1. (2×1) reconstruction of clean Si(001), band of the symmetric Si-H stretch of SiH2 bonded to Ge and Si (mixed with the Si-H stretch of SiH3 bonded to Si; one mode per cell) at the reacting site after the step Si2H6(g) → Si2H5* + H* (at neighbouring atoms of two dimers in one row (bare Si and bare Ge)), cell area 2.4 nm²: r2SCAN+rVV10 (remark: the product may have lower forms) average bond length for the stretching mode 1.486 Å, longitudinal Cartesian force constant between the bonded atoms 16.6 eV/Å², fraction of the band's vibrational character from the assigned motion 54 %
2. freestanding HfO₂ membrane with (101) faces and 8 cation layers, derived from the polar oIII polymorph (Pca2_1), polar axis ∥ c, biaxial strain ε = +1.5%, uncapped: r2SCAN on r2SCAN+rVV10 geometries (remark: not checked against measurements; includes the effect of the field from its faces' net charge; it may have no barrier to the lower form; only metastable) surface excess energy per unit area, averaged over both sides and referenced to the equally strained crystal 2.014 J/m2, energy relative to the unstrained bulk monoclinic (P21/c) phase 663.2 meV per cation
3. interstitially incorporated W in amorphous Cu₅₀Ta₅₀, relaxed from the largest voids, site-averaged: RPBE on r2SCAN geometries (remark: not checked against measurements; a learned potential made the glass) formation energy in the W-rich limit (bulk W reference) 1.23 eV, solution energy at the saddle point of the lowest-barrier hop, relative to bulk W 2.39 eV
4. amorphous SiO₂ slab terminated with OH at an areal density of 4.1 nm⁻², etch step (*O)2SiF2 + HBr(g) → (*O)SiBrF2 + *OH (HBr breaking the Si-O back bond; once the site has reacted with 1 HF), Si site, starting coordination 2 F (1.57, 1.58 Å) + 2 O (1.60, 1.61 Å), rupture of the 1.61 Å bond, lateral cell area 1.45 nm²: transition-state theory on RPBE//r2SCAN+rVV10 (remark: r2SCAN+rVV10 missed its lab check on barriers; one patch of a glass that a learned potential made; one site of one small amorphous model; the surface is metastable, as it has a lower form) log₁₀ of the barrier-crossing rate (s⁻¹ per free site) from the gas phase at 25 °C and 1 Torr -21.5, log₁₀ of the barrier-crossing rate (s⁻¹ per free site) from the gas phase at 250 °C and 1 Torr -11.4, log₁₀ of the barrier-crossing rate (s⁻¹ per free site) from the gas phase at 600 °C and 1 Torr -6.0
5. W substituting for Ni at the Σ3 (112)[1-10] symmetric tilt grain boundary in NiAl with the CsCl structure, 1 solute atom per 0.80 nm²: r²SCAN (remark: not checked against measurements) min E_seg vs. substitutional solute in bulk NiAl (E_seg < 0: segregation favored) -0.59 eV
6. clean (0001) facet of Ru, reaction Hf(NMe2)4 → C8H23HfN4* + H* (by C-H scission; Hf(NMe2)4 = tetrakis(dimethylamido)hafnium), 1.01 nm² supercell: rev-vdW-DF2//r2SCAN+rVV10 (remark: r2SCAN+rVV10 missed its lab check on barriers; crowded by its periodic images) ΔE‡ (from the adsorbed state) 0.40 eV, transition-state level, with the zero of energy at the separated reactants -2.84 eV
7. amorphous In-Ga oxide (In:Ga = 1:5), In atom (bonded to 5 O; 3.74 Å from the defect) at interstitial H (charge -1; as H on metal; nearest metals Ga at 1.6 Å, In at 2.5 Å, Ga at 3.0 Å, Ga at 3.2 Å and Ga at 3.5 Å): HSE06 on r2SCAN geometries (remark: such values missed their lab check, which had only other elements; a learned potential made the glass; usually not the lowest form at this charge) ¹¹⁵In quadrupole coupling C_Q (eQV_zz/h) 373 MHz
8. pristine Ru(0001) compared to a-SiO₂ with a surface OH density of 4.1 per nm², initial uptake of (ethylcyclopentadienyl)(pyrrolyl)ruthenium after the inhibitor acetylacetone (enol) (100 Pa; a layer with a one-molecule gap in each cell wherever it stays), gas-phase precursor at a pressure of 10 Pa: transition-state theory on optB88-vdW//r2SCAN+rVV10 (no better than guessing on published processes) (remark: r2SCAN+rVV10 missed its lab check on sticking probabilities; first steps on ideal surfaces, not a film's selectivity; one patch of a glass that a learned potential made; the limits are for a further step that takes 1 s or no time; the slab has a lower form; this approach missed its lab check on selectivity; uptake on Ru(0001) is rough; uptake on SiO2 is rough) lower estimate of log10 of the relative uptake rate, Ru(0001) vs. SiO₂, at T = 250 °C -1.4, lower estimate of log10 of the relative uptake rate, Ru(0001) vs. SiO₂, at T = 350 °C -1.8, upper bound for the uptake rate on Ru(0001) relative to that on SiO₂, as log10, at 250 °C 2.4, upper bound for the uptake rate on Ru(0001) relative to that on SiO₂, as log10, at 350 °C 2.1
9. clean (110) facet of W, reaction Hf(MeCp)2Me(OMe) → C14H19HfO* + H* (by C-H scission; Hf(MeCp)2Me(OMe) = methoxo(methyl)bis(methylcyclopentadienyl)hafnium) at a full inhibitor layer of butanal (bound by butanal → C4H7O* + ½ H2; 4.0 per nm²), less one molecule per cell,, 1.48 nm² supercell, gas pressure 10 Pa: transition-state theory on rev-vdW-DF2//r2SCAN+rVV10 (remark: not checked against measurements; assumes that the H is carried off; with estimated vibrations) lg(r_net / s⁻¹) per site, competing pathways excluded, T = 150 °C -5.8, lg(r_net / s⁻¹) per site, competing pathways excluded, T = 250 °C -5.5, lg(r_net / s⁻¹) per site, competing pathways excluded, T = 350 °C -5.3
10. 3C-SiC, hydrogen at the carbon position, charge state +1, off-site H (interstitial–vacancy-like), free-carrier scattering neglected, defect concentration 1×10²⁰ cm⁻³: PBEsol (partly with r2SCAN force constants) + T-matrix and Boltzmann transport (remark: the same calculation in r2SCAN missed its lab check on dopants that give free carriers; may not be converged in the phonon mesh; from a small supercell, whose images affect the defect strongly) LTC at room temperature with the defect modelled solely by its mass difference ΔM 456 W m-1 K-1
11. w-Al₀.₈₃Sc₀.₁₇N:Y with Y at 2.08% of cation sites, cell and ions relaxed to zero stress, one Al₃₉Sc₈YN₄₈ SQS cell, single ferroelectric domain: LDA (remark: not checked against measurements) C11 335 GPa, C12 150 GPa, C13 132 GPa, C33 263 GPa, C44 100 GPa
12. BN monolayer on a polar CuInP₂Se₆ monolayer, polar layer strained into a √7×√7 on 1×1 coincidence cell at 19° rotation, with both its copper side and its dipole facing BN: HSE06 on r2SCAN+rVV10 geometries (remark: not checked against measurements) valence band maximum relative to the vacuum above (at K in the supercell's folded zone) -6.047 eV, fraction of the VBM probability density in layer 1 from the bottom 100 %, fraction of the VBM probability density in layer 2 from the bottom 0.00 %, conduction band edge Ec at the supercell Γ point with respect to the vacuum above the slab -4.280 eV, fraction of the CBM state localized on layer 1 from the bottom 100 %, fraction of the CBM state localized on layer 2 from the bottom 0.00 %
13. pseudomorphic rhenium on iridium (100): r2SCAN+rVV10 (remark: this method missed its lab check on wetting) wetting energy per atom for monolayer 1 (relative to unstrained bulk metal, negative if wetting is favorable) 0.34 eV, ΔE per atom for adding monolayer 2 from unstrained bulk metal -0.03 eV, ΔE per atom for adding monolayer 3 from unstrained bulk metal -0.03 eV, surface energy change Δγ at 1 ML, with the film metal referenced to its bulk 0.74 J/m2, binding energy per atom of the first monolayer relative to free atoms (positive = bound) 7.62 eV, energy per atom to bury the first monolayer beneath the top substrate layer -1.00 eV
14. wurtzite ZnO in No. 186, nitrogen at the oxygen position, spin-1 center in the +1 charge state, symmetry close to C1: HSE (remark: this charge is never the stable one) sum of N atomic spin populations 1.43 electrons, sum of O atomic spin populations 0.40 electrons, sum of Zn atomic spin populations 0.17 electrons
15. amorphous InGaZnO₄ cooled from the melt at 270 K/ps, O atom (of a hydroxyl; neighbours Zn at 1.95 Å (which has 4 O), Zn at 2.24 Å (5 O), In at 2.25 Å (6 O); H at 0.967 Å; 0.97 Å from the defect) at interstitial H (charge -1; as a hydroxyl; nearest metals Zn at 2.4 Å, Zn at 2.4 Å, In at 2.5 Å, Ga at 2.6 Å and In at 2.6 Å): r2SCAN ΔSCF (remark: a learned potential made the glass; metals trap two of the electrons, and in HSE06 such forms are almost never as stable as charge +1; without the cell's charged background, about 0.2 eV higher per unit of positive charge) O 1s XPS binding energy shift vs. the mean over O atoms in the defect-free film 0.98 eV
16. rutile SnO₂, magnesium at the tin position, charge -1, spin 1/2, about Cs symmetry, nucleus: Sn with 6 O at 2.02 to 2.09 Å, 4.78 Å from the atom with the most spin, mean of 2 alike: HSE (remark: the isotropic part lacks core polarization) A(¹¹⁹Sn) principal value (smallest in magnitude) 13.5 MHz, A(¹¹⁹Sn) principal value (middle in magnitude) 16.9 MHz, largest-magnitude ¹¹⁹Sn A-tensor principal component 17.0 MHz
17. reaction AlH(CH₃)I* → AlHI* + CH₃* on Al-terminated γ-TiAl(110): RPBE//rev-vdW-DF2 (remark: this method puts whole depositions too far uphill) reaction energy with each species adsorbed separately 0.27 eV
18. amorphous SiBCN with 8% H (modelled as Si28B24N54C8H10), one Ne atom, at one cell's bottleneck, in a ring of 6 Si, 3 B, 2 C and 7 N atoms, centred 1.53 Å from the nearest atom of the undisturbed glass, closest contact Ne to H 1.89 Å: transition-state theory on r2SCAN+rVV10 (remark: not checked against measurements; the glass is a bond-switching model; uncertain by an order of magnitude or more; a real film may be far more permeable) log_10 of the 25 °C dilute-gas permeability through that cell, expressed in mol s⁻¹ m⁻¹ Pa⁻¹ -20.6, log_10 of the 200 °C dilute-gas permeability through that cell, expressed in mol s⁻¹ m⁻¹ Pa⁻¹ -18.1, log_10 of the 400 °C dilute-gas permeability through that cell, expressed in mol s⁻¹ m⁻¹ Pa⁻¹ -16.7
19. NiSi(010) (clean surface, Pnma indexing, b = shortest axis), C atom (in C8H13Pt; bonded to 3 C and Pt) of reacted Pt(MeCp)Me3 (split into C8H13Pt (on Si) and CH3 (on Si)), surface concentration Γ = 0.89 nm⁻²: PBEsol ΔSCF on r2SCAN+rVV10 geometries (remark: its lab check passed, but had no case like this; the thin slab distorts; the surface is metastable, as it has a lower form; other products may be lower; a charge-transfer final state, so the main line may lie higher) Fermi-referenced C 1s XPS binding energy calibrated to a single measured peak 285.19 eV
20. reaction Al(CH3CH(CH2)CH3)(Cp)* → Al(Cp)* + CH3CH(CH2)CH3* on Al-terminated Al3Ta(110): rev-vdW-DF2 (remark: this method missed its lab check; an earlier saddle may be higher) activation energy from the adsorbed reactant 0.46 eV
21. amorphous In-Ga-Zn-O (In:Ga:Zn = 2:2:1), O atom (bonded to 2 Ga and 1 Zn; 3.95 Å from the defect) at interstitial H (charge +1; as a hydroxyl; nearest metals Zn at 2.4 Å, Zn at 2.6 Å, In at 2.7 Å, In at 2.7 Å and In at 2.8 Å): r²SCAN (remark: not checked against measurements; a learned potential made the glass; without the cell's charged background, about 0.2 eV higher per unit of positive charge; with the core hole its sign may differ) O 1s binding energy shift in the initial-state approximation, relative to the O mean in the pristine film -0.20 eV, O 1s binding energy shift in the initial-state approximation, relative to the same atom without the defect 0.19 eV
22. Ru₅₄Ta₃₆N₁₀ with an amorphous structure, quenched from the melt: r2SCAN on PBEsol geometries (remark: a learned potential made the glass) D(EF) 0.68 states/(eV atom)
23. diamond-cubic Ge in No. 227, arsenic substitutional adjacent to a phosphorus substitutional, lowest formation energy configuration for each q: HSE (remark: the pair may not be bound) lowest principal value of the elastic dipole tensor for q = +1, EF = E_VBM (positive = expansive) -2.5 eV, median eigenvalue of Pij for q = +1 and EF = Ev (positive = lattice expansion) -2.5 eV, largest eigenvalue of the defect force-dipole tensor at charge +1, with the Fermi level at the valence band edge (positive when the defect expands the lattice) 7.1 eV
24. the reaction MoCp(NH)* + H* → Mo(NH)* + CpH* on Mo/N-terminated β-Mo2N(001): RPBE//rev-vdW-DF2 (remark: this method puts whole depositions too far uphill; the program warned about an electronic state) reaction energy with each species adsorbed separately 1.58 eV